crystal & symmetry & system & functional & remark & result \\
\hline
CuAl$_{3}$ & R$\bar{3}$m & - & MS-B86bl & - & electronic density of states near the Fermi level (within about 0.2 eV) 0.364 states/eV per atom \\
Sc5PtAu4 & P4/mmm & - & PET-OMat-S (machine-learned potential) & - & formation energy per atom -0.89 eV atom⁻¹ \\
Ti$_{2}$CrZn & P4/mmm & - & GGA-PBEsol & - & electronic density of states near the Fermi level (within about 0.4 eV) 1.025 states/eV per atom \\
Ba$_{4}$LaO$_{5}$ & I4 & - & WC & - & electronic density of states near the Fermi level (within about 0.2 eV) 0.197 states/eV per atom \\
KAgInCl6 & C2 & - & r²SCAN & - & lattice parameter a 6.988 Å; lattice parameter b 11.08 Å; c lattice constant 6.828 Å; ρ 2.990 g/cm3; mean nearest-neighbour distance 2.546 Å; ∠(a, c) of the conventional cell 94.28 ° \\
Y$_{3}$VPd$_{12}$ & P4/mmm & neutral yttrium-site vacancy ($\mathrm{v_{Y}}$) (site 1 of 2), periodic cell with 32 atoms & r²SCAN & - & avg. 1NN radial relaxation around the defect (+ outward, − inward) -0.071 Å; maximum host-atom displacement 0.142 Å \\
HfTi$_{2}$VN$_{4}$ & P4mm & tin substitutional on titanium ($\mathrm{Sn_{Ti}}$) (site 1 of 2), 1 out of 8 & r²SCAN & - & near-E$_{F}$ spin polarization 22.10 %; net magnetic moment of the simulation cell (spin only) 7.829 μ_B; maximum spin magnetic moment on a single atom 1.702 μ_B \\
Pd$_{3}$CuZn & Cmcm & (001) face, 8.1 Å thick film & rVV10 & - & work function 5.15 eV \\
WCoNi$_{2}$ & I$\bar{4}$m2 & neutral cobalt-site vacancy ($\mathrm{V_{Co}}$), periodic cell with 32 atoms & HSE & - & electronic density of states near the Fermi level (within about 0.4 eV) 0.422 states/eV per atom \\
Nb$_{3}$Ga$_{2}$C & P4$_{1}$32 & (001) face, 3.5 Å thick film & WC & doubtful: it includes the strain energy of another functional's geometry & surface formation energy 2.63 J/m2 \\
Ir$_{2}$CoGa$_{4}$ & R$\bar{3}$m & - & PBEsol+DMFT & - & maximum PM-phase persistent d-shell moment 0.307 μ_B; instantaneous d-shell moment (maximum over sites) 1.426 μ_B \\
CTAS (Ca$_{3}$Al$_{3}$Si$_{2}$TaO$_{14}$) & - & - & HSE & - & calculated largest E$_{g}$ near the Fermi energy 6.458 eV; calculated E$_{LUMO}$ − E$_{HOMO}$ 6.458 eV \\
Ba$_{2}$OHI & - & (100)-oriented slab, roughly 12 angstroms thick, using the ordered phase's crystallographic axes, outermost barium atoms replaced by strontium & sX-LDA & - & IP 5.56 eV \\
Cs$_{3}$Ca$_{3}$SeI$_{8}$ & P1 & middle dopant pair & HSE & - & shortest Se···Se pair distance d$_{min}$ 2.405 Å \\
Nb5WC3 & P3m1 & - & SOGGA11 & - & electronic density of states near the Fermi level (within about 0.4 eV) 0.450 states/eV per atom \\
CuBC$_{4}$N$_{4}$ & P$\bar{4}$3m & indium substitutional on boron ($\mathrm{In_{B}}$), 1 out of 4 & evGW0@r²SCAN & - & calculated largest E$_{g}$ near the Fermi energy 5.475 eV; calculated E$_{LUMO}$ − E$_{HOMO}$ 5.475 eV \\
Ba$_{4}$Ag$_{2}$N & P2$_{1}$/m & (010) face, 3.8 Å thick film & r²SCAN & doubtful: the cells may differ in a second way, such as a distortion that only some of them made, so their differences needn't come from the stated change & work function 2.32 eV \\
ScCrS3 & R-3 & neutral Sc-on-Cr antisite, 30-atom cell, from the pure elements & mBEEF & doubtful: it includes the strain energy of another functional's geometry & defect formation enthalpy ΔH$_{f}$ -2.71 eV \\
SrMg7Al5 & Cm & neutral Mg vacancy (next to 5 Al, 5 Mg and 2 Sr), 26-atom cell & rSCAN & - & electronic density of states near the Fermi level (within about 0.4 eV) 0.387 states/eV per atom \\
Sr$_{2}$TiO$_{3}$F$_{2}$ & P4/nmm & (100) face, 9.4 Å thick film & r²SCAN+D3(BJ) & - & calculated min. direct gap 3.522 eV \\
MoSn$_{2}$ & I4/mcm & cadmium substitutional on tin ($\mathrm{Cd_{Sn}}$), 1 out of 16 & r²SCAN & - & ΔE$_{sub}$ 0.85 eV \\
BaPdAg$_{2}$ & R$\bar{3}$m & (10$\bar{1}$0) face, 8.0 Å thick film & DFT-LDA & - & electronic density of states near the Fermi level (within about 0.2 eV) 0.345 states/eV per atom \\
AgNCO & P21/m & - & M11 & - & median of the optical transition energies 12.55 eV \\
HfZrB$_{4}$ & P6/mmm & (11$\bar{2}$0) face, 4.7 Å thick film & r²SCAN+SOC & doubtful: it includes the strain energy of another functional's geometry & surface formation energy 3.51 J/m2 \\